- Ga3AlP4 in P3m1, -2% uniaxial strain along [0001]: GGA-PBEsol (remark: doubtful) static dielectric constant κ 12
- Mg2ZnO3 in Immm, -2.4% biaxial strain in the (010) plane: GGA-PBEsol static dielectric constant κ 14